First-principles data

Formula, System, Method, Remark, C_Q(⁷¹Ga) [MHz], η (EFG)
amorphous phase of InGaZnO4 (3 K/ps quench), "Ga atom (bonded to 4 O; 3.19 Å from the defect) at interstitial H (charge +1; as a hydroxyl; nearest metals Ga at 2.3 Å, Ga at 2.6 Å, In at 2.8 Å, In at 3.1 Å and In at 3.1 Å)", r²SCAN, such values missed their lab check; a learned potential made the glass, -9.0, 0.58